Compound & Space group & System & Method & Remark & Result \\
\hline
Ba$_{8}$Pt$_{3}$Pd$_{2}$(1 1 0) & C2/m & 22.9 Å thick film & GGA-PBEsol & - & density of states within about 0.2 eV of the Fermi level 0.503 states/eV per atom \\
Pd$_{6}$Ge$_{2}$Sb(10$\bar{1}$0) & P$\bar{6}$2m & 6.2 Å thick film & r²SCAN & - & density of states within about 0.2 eV of the Fermi level 0.312 states/eV per atom \\
Ti3TaSn2 & P-3m1 & (10-10) surface, 16.1 Å film & GGA-PBEsol & - & density of states within about 0.2 eV of the Fermi level 0.896 states/eV per atom \\
FeCu$_{8}$(1 1 0) & I4/mmm & 10.7 Å thick film & HSE12 & not the ground state & density of states within about 0.2 eV of the Fermi level 0.211 states/eV per atom; spin polarisation near the Fermi level -6.71 %; largest spin moment on one atom 3.465 μB \\
BaRhCu$_{2}$(11$\bar{2}$0) & R$\bar{3}$m & 4.3 Å thick film & GGA-PBEsol & - & density of states within about 0.2 eV of the Fermi level 0.610 states/eV per atom \\
Ti$_{3}$Zn$_{2}$Ga(1 0 0) & Cmmm & 7.9 Å thick film & LDA & - & density of states within about 0.2 eV of the Fermi level 1.171 states/eV per atom \\
Nb$_{2}$RuAl$_{3}$(10$\bar{1}$0) & P6$_{3}$/mmc & 4.5 Å thick film & GGA-PBEsol & - & density of states within about 0.2 eV of the Fermi level 0.593 states/eV per atom \\
Sc3Zr & - & (0001) film, about 8 Å thick, with Hf for the outermost Sc & HSE & - & density of states within about 0.2 eV of the Fermi level 1.535 states/eV per atom \\
HfCu$_{2}$Si$_{2}$(1 0 0) & I4/mmm & 7.4 Å thick film & GGA-PBEsol & - & density of states within about 0.2 eV of the Fermi level 0.517 states/eV per atom \\
VWMo$_{2}$Si$_{8}$(0 1 0) & Cmm2 & 11.7 Å thick film & HSE & - & density of states within about 0.2 eV of the Fermi level 0.362 states/eV per atom \\
Ir$_{3}$Zn(11$\bar{2}$0) & P$\bar{6}$m2 & 4.1 Å thick film & GGA-PBEsol & - & density of states within about 0.2 eV of the Fermi level 1.454 states/eV per atom \\
ZrPdIn$_{2}$ & Cmcm & - & GGA-PBEsol & - & density of states within about 0.2 eV of the Fermi level 0.585 states/eV per atom; shear modulus (Hill average) 34.75 GPa; Young's modulus (Hill average) 94.98 GPa; Poisson's ratio (Hill average) 0.366; longitudinal speed of sound in a polycrystal 4.291 km/s; transverse speed of sound in a polycrystal 1.970 km/s \\
Sr$_{2}$CaMg$_{3}$ & - & (110) slab, ≈9-Å-thick layer, indices in the ordered crystal's lattice basis & r²SCAN & - & density of states within about 0.2 eV of the Fermi level 0.943 states/eV per atom \\
Ta$_{2}$WMn(1 1 0) & Fm$\bar{3}$m & 4.4 Å thick film & GGA-PBEsol & - & density of states within about 0.2 eV of the Fermi level 1.260 states/eV per atom \\
Co$_{4}$PtNi(1 1 0) & Pmm2 & 4.1 Å thick film & HSE & - & density of states within about 0.2 eV of the Fermi level 0.310 states/eV per atom; spin polarisation near the Fermi level -10.31 %; largest spin moment on one atom 2.235 μB \\
La$_{2}$Sc$_{2}$Sb$_{2}$P & I4/mmm & - & GGA-PBEsol & - & density of states within about 0.2 eV of the Fermi level 0.882 states/eV per atom; shear modulus (Hill average) 37.38 GPa; Young's modulus (Hill average) 94.84 GPa; elastic constant C11 163.6 GPa; elastic constant C12 24.67 GPa; elastic constant C13 20.00 GPa \\